First-principles data

wurtzite ZnO in P63mc, Cu on Zn's site next to N on O's site, charge 0, spin 1, about C1 symmetry, nucleus: Cu with 1 N at 1.82 Å and 3 O at 1.98 to 2.02 Å, part of the defect and with the most spin by PBEsol on HSE06 geometries (remark: transition-metal guests' couplings missed their lab check; the orbital term is left out, and may be large) → ⁶³Cu anisotropic HFCC T with A∥ = A<sub>iso</sub> + 2T 102 MHz
α-Al<sub>2</sub>O<sub>3</sub> in #167, Cu on the Al site (Cu<sub>Al</sub>), charge 0, spin 1, about C3 symmetry, nucleus: Cu with 6 O at 1.93 to 2.00 Å, part of the defect and with the most spin by r2SCAN on HSE06 geometries (remark: transition-metal guests' couplings missed their lab check; the orbital term is left out, and may be large) → ⁶³Cu anisotropic HFCC T with A∥ = A<sub>iso</sub> + 2T -3.95 MHz
wurtzite GaN, Cu on the Ga site (Cu<sub>Ga</sub>), charge 0, spin 1, about Cs symmetry, nucleus: Cu with 4 N at 1.96 to 1.99 Å, part of the defect and with the most spin by r2SCAN on HSE06 geometries (remark: transition-metal guests' couplings missed their lab check; the orbital term is left out, and may be large) → ⁶³Cu anisotropic HFCC T with A∥ = A<sub>iso</sub> + 2T 39.7 MHz
monoclinic HfO<sub>2</sub>, Cu interstitial defect (Cu<sub>i</sub>), charge +2, spin 1/2, about Ci symmetry, nucleus: Cu with 4 O at 1.90 to 1.91 Å and 2 Hf at 2.55 Å, part of the defect and with the most spin by PBEsol on HSE06 geometries (remark: transition-metal guests' couplings missed their lab check; the orbital term is left out, and may be large) → ⁶³Cu anisotropic HFCC T with A∥ = A<sub>iso</sub> + 2T -204 MHz
diamond cubic Si in Fd-3m, Cu on Si's site, charge +1, spin 1, about C3v symmetry, nucleus: Cu with 4 Si at 2.35 to 2.42 Å, part of the defect and with the most spin by DD-PBE0 on HSE06 geometries (remark: transition-metal guests' couplings missed their lab check; the ground state is unsure; the orbital term is left out, and may be large) → ⁶³Cu anisotropic HFCC T with A∥ = A<sub>iso</sub> + 2T -28.2 MHz
alpha-quartz O<sub>2</sub>Si in #154, pair made of C on the O site and a Cu interstitial defect (C<sub>O</sub>–Cu<sub>i</sub>), charge 0, spin 1/2, about C1 symmetry, nucleus: Cu with 1 C at 1.82 Å and 1 O at 1.94 Å, part of the defect, 1.82 Å from the atom with the most spin by r2SCAN on HSE06 geometries (remark: transition-metal guests' couplings missed their lab check; the orbital term is left out, and may be large) → ⁶³Cu anisotropic HFCC T with A∥ = A<sub>iso</sub> + 2T -61.0 MHz
beta-Ga<sub>2</sub>O<sub>3</sub> in #12, Cu on the Ga site (Cu<sub>Ga</sub>), charge +1, spin 3/2, on the Ga site with 6 O at a mean 2.00 Å, about Cs symmetry, nucleus: Cu with 6 O at 1.94 to 2.03 Å, part of the defect and with the most spin by HSE06 (remark: transition-metal guests' couplings missed their lab check; the orbital term is left out, and may be large) → ⁶³Cu anisotropic HFCC T with A∥ = A<sub>iso</sub> + 2T -9.81 MHz
c-In<sub>2</sub>O<sub>3</sub>, Cu on the In site (Cu<sub>In</sub>), charge 0, spin 1, on the In site with 6 O at a mean 2.18 Å, about S6 symmetry, nucleus: Cu with 6 O at 2.05 to 2.06 Å, part of the defect and with the most spin by DD-PBE0 on HSE06 geometries (remark: transition-metal guests' couplings missed their lab check; the orbital term is left out, and may be large) → ⁶³Cu anisotropic HFCC T with A∥ = A<sub>iso</sub> + 2T -20.5 MHz
anatase O<sub>2</sub>Ti, Cu on the Ti site (Cu<sub>Ti</sub>), charge 0, spin 3/2, about C2v symmetry, nucleus: Cu with 6 O at 1.96 to 2.02 Å, part of the defect and with the most spin by r2SCAN on HSE06 geometries (remark: transition-metal guests' couplings missed their lab check; a lower, rearranged state exists; the orbital term is left out, and may be large) → ⁶³Cu anisotropic HFCC T with A∥ = A<sub>iso</sub> + 2T 0.29 MHz